{"formula": "orthorhombic InGa3P3Sb", "sg": "Pmm2, No. 25", "xc": "PBEsol+D3(BJ)", "calculated band gap E_g [eV]": 0.0}
{"formula": "rhombohedral Hf3Zr2C2N3", "sg": "R3m, No. 160", "case": "under biaxial strain of -1.6% in the (0001) plane", "xc": "PW91", "calculated band gap E_g [eV]": 0.0}